Ti4Pd3Zn2 (No. 164)
functional: DFT-r2SCAN
mean Bader basin volume (Ti): 11.0 Å³
mean Bader basin volume (Pd): 21.1 Å³
mean Bader basin volume (Zn): 15.9 Å³